First-principles data

A nearest-neighbor Sn_Si–Au_Si pair in diamond cubic Si (charge +1, spin 1, about C3v symmetry, nucleus: Si with 3 Si at 2.34 to 2.37 Å and 1 Sn at 2.54 Å, 4.24 Å from the atom with the most spin, mean of 3 alike) was studied in PBEsol on HSE06 geometries (remark: the ground state is unsure; the isotropic part lacks core polarization), where its ²⁹Si Fermi contact term equals -1.95 MHz and its b(²⁹Si) (A∥ = a + 2b) equals -1.62 MHz.

Al(CH₃)₂Cl on the CH₃CH(CH₃)O-modified Al₃Ti(110) slab (aluminum termination, initial CH₃CH(CH₃)O surface density 3.6 per nm²) (in-plane cell area 1.4 nm²) was studied in optB88-vdW//rev-vdW-DF2 (remark: the same calculation in rev-vdW-DF2 missed its lab check on clean surfaces; the layer rearranges into a higher form than its reference, and a lower one may exist; an adsorbed state may be short-lived; an adsorbate has partly split; it binds differently on the clean surface), where its change in adsorption energy relative to the clean surface (positive = weaker binding) equals -0.12 eV.

A nearest-neighbor N_O–La_Hf pair in monoclinic HfO₂ (space group P2₁/c, no. 14) (charge -1, spin 1/2, on the O site with 4 Hf at a mean 2.20 Å, about C1 symmetry, nucleus: La with 6 O at 2.23 to 2.44 Å and 1 N at 2.42 Å, part of the defect, 2.42 Å from the atom with the most spin) was studied in PBEsol on HSE06 geometries (remark: this charge is never the stable one), where its Voronoi atomic spin population ρ equals 0.057 electrons.

Within ωB97M-V/SMD//B3LYP-D4, the intermediate in the aqueous cleavage of the Ge-Ge bond of GeH2(GeH3)-GeH3 (a cluster model of germanium) by F⁻ (1 further explicit water, etchant at 1 mol/L, direct path with no adduct; at this point: with the bond broken and a new group on the center) is found to have a Wiberg bond index (WBI) for the Ge-Ge bond to the departing group of 0.12, a partial charge on the central Ge from IAO population analysis of 0.65 e, an intrinsic atomic orbital (IAO) charge of the departing germanium of -0.33 e and a WBI of the newly formed Ge–F bond of 0.44.

A Ga atom (bonded to 5 O; 3.07 Å from the defect) at interstitial H (charge -1; as a hydroxyl; nearest metals Ga at 2.5 Å, Ga at 2.5 Å, Ga at 2.7 Å, Ga at 2.9 Å and Ga at 3.1 Å) in amorphous Ga₂O₃ was studied in LAK on r2SCAN geometries (remark: such values missed their lab check; a learned potential made the glass; metals trap two of the electrons), where its NQCC C_Q for Ga-71 equals 25.2 MHz.

Within LC-ωPBE-D3(BJ)/SMD//B3LYP-D4 with no outer waters, the aqueous conversion of [Sc(H3SiO4)(OH)(H2O)4]⁺ (octahedral, singlet, ligand bound by 1 O, protonated at O ×3) to [Sc(H3SiO4)(OH)(H2O)6]⁺ (dodecahedral, singlet, ligand bound by 1 O, protonated at O ×3) (balanced by liquid water; ligand, in any protonation state: silicate) (remark: not checked against measurements; a structure keeps a stray imaginary mode) is found to have a standard free energy change ΔG° at 25 °C of 54.0 kJ mol⁻¹.

Within r2SCAN+rVV10, the reaction Si-O + HCl → Si-Cl + H-O of one molecule with one Si-O bond in amorphous SiO₂ (low density) (for one representative 1.63 Å Si–O bond, attacked Si coordinated by 4 O, leaving O by 2 Si, Si–O–Si angle 127°) (remark: the glass is a bond-switching model) is found to have a ΔE_ZPE (free gas + empty glass → pre-reactive complex) of 0.05 eV and a ΔE_ZPE for the reaction (starting from the free gas and the empty glass) of 0.12 eV.

H₂(ads) → 2 H(ads) on Si-terminated NiSi₂(111), Si precoverage 13.0 nm⁻² (in-plane cell area 1.15 nm²) was studied in optB88-vdW//rev-vdW-DF2 (remark: not checked against measurements), where its reaction energy with each species adsorbed separately equals -0.61 eV.

Within DFT (PBEsol), perovskite-type CaTiO₃ containing 4 K on Ca sites and 4 Ta on Ti sites per 8 formula units (single quasirandom supercell with P1 symmetry at zero stress) (remark: not checked against measurements; its symmetry isn't settled) is found to have a maximum optical phonon frequency at Γ (40-atom cell, LO–TO splitting neglected) of 904 1/cm.

Within RPBE//rev-vdW-DF2, the reaction CHCCH(O)CHCCH* → CHCCHCH(O)CC* + H* on Rh(100) is found to have a forward activation barrier from the adsorbed reactant of 0.95 eV.

Within optB88-vdW//rev-vdW-DF2, the reaction Hf(CH3O)(MeCp)2(NH)* → Hf(MeCp)2(NH)* + CH3O* on Hf/N-terminated HfN(100) (remark: this method puts whole depositions too far uphill; an adsorbate's ring lies on the surface, and has nearly left its metal) is found to have a reaction energy with each species adsorbed separately of -0.26 eV.

Sn-substituted Zn₀.₆₇Mg₀.₃₃O in the rocksalt structure (cation-site occupancy: 4.17% Sn, 4.17% compensating vacancies) (fully relaxed, single Zn₂₈Mg₁₆Sn₂O₄₈ SQS) was studied in HSE06 on r2SCAN+rVV10 geometries (remark: the same calculation in r2SCAN+rVV10 missed its lab check), where its relative energy (wurtzite phase = 0) equals 43.7 meV per formula unit.

Within DFT (r2SCAN), Ni hopping between interstitial positions in RuSi (space group Pm3̄m, no. 221) (remark: not checked against measurements) is found to have a barrier to long-range 3D migration of 0.35 eV and a formation energy of the highest transition state for Ni migration, referenced to bulk Ni of 6.06 eV.

A surface O atom (bonded to H and Al, and to Al of the adsorbate; donating an H bond to O; 0.2 Å above the adsorbate-free surface's top heavy atom) beside the adsorbed product of the step O-AlMe2* + H2O2 → O-AlMe(OMe)* + H2O (earlier: AlMe3 monomer binds at O-H and loses Me as CH4) on hydroxylated α-Al₂O₃ (0001) facet with bridge-bonded OH at a surface concentration of 15.3/nm² (surface coverage 0.73 nm⁻²) was studied in HSE06 ΔSCF on r2SCAN+rVV10 geometries (remark: its lab check passed, but had no case like this; the product may have lower forms), where its O 1s BE (vs. E_vac of the adsorbate-free surface, one-point calibration to experiment) equals 536.14 eV and its O 1s core-level shift with respect to the substrate line equals 1.98 eV.

Within harmonic transition-state theory on r2SCAN+rVV10//rev-vdW-DF2, the reaction HCl* → Cl* + H* on Ru(0001) precovered with 6.9 Cl per nm² (1.02 nm² cell) (remark: the same calculation in rev-vdW-DF2 missed its lab check on clean surfaces' barriers; the saddle is mainly another motion than the bond's breaking) is found to have a log10 of the reverse rate constant in s⁻¹ at 300 °C, per site at unit coverages of 4.9.

A Zn atom (bonded to 4 O at 1.93 to 2.05 Å) in amorphous In-Zn mixed oxide with a molar In-to-Zn ratio of 5:1 (defect-free quenched configuration #7) was studied in HSE06 on r2SCAN geometries (remark: such values missed their lab check; a learned potential made the glass; the sign means little, as η is near 1), where its ⁶⁷Zn quadrupole coupling constant (C_Q) equals -23.8 MHz.

Within hybrid DFT (HSE06), F at an interstitial site in amorphous In-Ga oxide (In:Ga = 2:1 at. ratio) (remark: a learned potential made the glass; not checked against measurements; a lower hop is often missed; one hop doesn't show how mobile it is) is found to have a σ over sites of the minimum single-hop migration barrier, F at q = -1 of 0.52 eV.

A Ga atom (bonded to 4 O; 3.58 Å from the defect) at interstitial H (charge -1; as H on metal; nearest metals Zn at 1.7 Å, Zn at 1.7 Å, Ga at 2.6 Å, Ga at 3.0 Å and Zn at 3.6 Å) in amorphous indium gallium zinc oxide with an atomic ratio of In:Ga:Zn = 1:3:2 was studied in DFT (r2SCAN) (remark: not checked against measurements; a learned potential made the glass; usually not the lowest form at this charge; without the cell's charged background, about 0.2 eV higher per unit of positive charge; with the core hole its sign may differ), where its initial-state chemical shift of the Ga 1s binding energy from its mean in the defect-free film equals 0.06 eV and its defect-induced initial-state shift in the Ga 1s binding energy of the same atom equals -0.05 eV.

CH₃CH(CH₃)OH* → CH₃CH(CH₃)O* + H* on Mo(110), 1.1 C6H5CH3 per nm² precoverage (in-plane cell area 1.75 nm²) was studied in r2SCAN+rVV10//rev-vdW-DF2 (remark: the same calculation in rev-vdW-DF2 missed its lab check on clean surfaces' barriers; the clean surface's cell may differ in width), where its transition-state destabilization relative to the clean surface, both energies referenced to the gas (positive = less stable) equals 0.10 eV.

the gas-phase dissociative electron attachment e⁻ + Sc(NHMe)3 → Sc(NHMe)2⁻ + NHMe was studied in r2SCAN-D4//ωB97X-D3(BJ) (remark: not checked against measurements), where its Eth (thermochemical, 0 K) equals 3.30 eV.

an interfacial N dangling bond backed by three Ga, with F added, in SiO₂ on the polar faces of GaN (SiO₂/GaN interface 2, nitrogen-polar (0001̄) orientation of the GaN, 1.0 Å into the GaN) was studied in hybrid DFT (HSE06) (remark: one site in one model; the site was built around H, so may be tight; a lower structure may be missing; not checked against measurements), where its ΔE_rxn for passivation at EF = (EC + EV)/2 of GaN (molecular F₂ reservoir, negative = exothermic) equals -1.23 eV and its reaction energy for defect + HF → passivated defect + 1/2 H₂ (negative if exothermic), Fermi level at midgap of GaN equals 1.68 eV.

Within r2SCAN on HSE06 geometries, a Ni_Si center in 3C-SiC (3C polytype, charge 0, spin 1, about Cs symmetry, nucleus: C with 3 Si at 1.86 to 1.87 Å and 1 Ni at 1.96 Å, 1.96 Å from the atom with the most spin, mean of 2 alike) is found to have a Voronoi atomic spin population ρ of 0.230 electrons.

the reaction AlH3(N(CH3)3)* → AlH2(N(CH3)3)* + H* on Al/Rh-terminated RhAl(110) precovered with 15.8 Rh per nm² (in-plane cell area 1.01 nm²) was studied in optB88-vdW//rev-vdW-DF2 (remark: the same calculation in rev-vdW-DF2 missed its lab check on clean surfaces' barriers; the clean surface's value is doubtful), where its transition-state destabilization relative to the clean surface, both energies referenced to the gas (positive = less stable) equals -0.57 eV.

Cr diffusion by exchange with a vacancy in TaN (space group P6̄2m, no. 189) (replacing tantalum, with a tantalum-site vacancy as its partner) was studied in DFT (r2SCAN) (remark: not checked against measurements; activation energies built on it missed their lab check), where its in-plane migration barrier, (001) plane equals 3.90 eV, its upper bound on the migration barrier for three-dimensional diffusion equals 4.80 eV and its highest saddle-point energy for solute jumps, relative to the most stable solute–vacancy pair equals 1.78 eV.

Within RPBE//rev-vdW-DF2, the reaction Al(CH3CH(CH2)CH3)2I* → Al(CH3CH(CH2)CH3)I* + CH3CH(CH2)CH3* on Al/Cu-terminated θ-CuAl2(101) (remark: this method puts whole depositions too far uphill) is found to have a reaction energy with each species adsorbed separately of -0.26 eV.

the H-transfer step HCOOH(ad) + hfac(ad) → HCOO(ad) + hfacH(ad) on the (100) facet of Ir (Hhfac: hexafluoroacetylacetone (enol), hfac: hexafluoroacetylacetonate) was studied in optB88-vdW//rev-vdW-DF2 (remark: the same calculation in rev-vdW-DF2 missed its lab check), where its E_act vs. separately adsorbed reactants equals 0.13 eV.

SiBr₄ on clean monoclinic ZrO₂(1̄11) (coverage 0.75 per nm², reacted: split into SiBr3 (on O and Zr) and Br (on Zr), 1 Br-Si bond opened) was studied in rev-vdW-DF2//r2SCAN+rVV10 (remark: not checked against measurements; other products may be lower), where its reactive adsorption energy from the gas (negative if exothermic) equals -2.68 eV.

Within hybrid DFT (HSE06), Cd on In's site in bixbyite In2O3 (space group Ia-3) (charge +1, spin 1, on the In site with 6 O at a mean 2.19 Å, about C2 symmetry, nucleus: O with 3 In at 2.19 to 2.29 Å and 1 Cd at 2.36 Å, with the most spin, mean of 2 alike) (remark: a lower, rearranged state exists) is found to have a principal component of A(¹⁷O) with the smallest absolute value of 29.3 MHz, a ¹⁷O A-tensor eigenvalue of intermediate magnitude of 29.5 MHz, a largest-magnitude principal value of the ¹⁷O hyperfine tensor of -117 MHz and a core-polarization contribution to the ¹⁷O isotropic hyperfine coupling constant of 42.6 MHz.

An Ir_Ti center in rutile (TiO₂) (charge +2, spin 3/2, about D2h symmetry, nucleus: O with 3 Ti at 1.93 to 2.00 Å, 3.5 Å from the atom with the most spin, mean of 4 alike) was studied in r2SCAN on HSE06 geometries (remark: in a test radical the isotropic part was over 25% off the all-electron value), where its isotropic hyperfine parameter a for ¹⁷O equals -0.44 MHz and its anisotropic part b of the ¹⁷O hyperfine interaction (A∥ = a_iso + 2b) equals -0.65 MHz.

The reaction Si-O + HBr → Si-Br + H-O of one molecule with one Si-O bond in a-Hf₂Si₂O₅N₂ (representative site, bond length 1.68 Å, first shell of attacked Si: 2 O + 2 N, first shell of leaving O: 1 Si + 2 Hf at 92° and 127° to the bond) was studied in PBE0-D3(BJ) on r2SCAN+rVV10 geometries (remark: a learned potential made the glass; the molecule falls apart with no barrier; the attacked bond doesn't fully break), where its calculated cell bandgap at the Γ point after the reaction equals 4.79 eV.